Crystal, System, Method, Zero-point correction to the reaction energy (from the separated reactants to the separated products) [eV]
H-terminated Si(110) (one H per surface Si atom), "etch step (*Si)(*SiH)2SiH + F(g) → (*Si)(*SiH)2Si• + HF(g) (F• taking H), cell area 1.25 nm²", r2SCAN+rVV10, 0.04